Calculated properties

[optB88-vdW on rev-vdW-DF2 geometries] bare Cu(100), ordered monolayer of the phosphonic acid C12H11O3P (R-PO(OH)2 → RPO3H* + ½ H2, R = biphenyl-4-yl), 5.26 molecules per nm², 2 per cell (remark: this kind of calculation missed its lab check; such changes were mostly too negative; noisy by about 0.05 eV; a proton has passed between the heads, so the equation gives their average form): change in work function on coating = -1.58 eV